DFT results

AgY2Sb4 (space group P-4m2, tetragonal), 121Sb Mössbauer spectrum by r2SCAN+rVV10 → average isomer shift relative to InSb -0.37 mm/s
TaTiSi2Sb2 (space group P4mm, tetragonal), 121Sb Mössbauer spectrum by r²SCAN → average isomer shift relative to InSb 0.39 mm/s
Pt4CaBa2Sb3 (space group P-4m2, tetragonal), 121Sb Mössbauer spectrum by r2SCAN+rVV10 → average isomer shift relative to InSb 1.48 mm/s
Co3Sb5As (space group P2/m, monoclinic), 121Sb Mössbauer spectrum by r²SCAN → average isomer shift relative to InSb -0.39 mm/s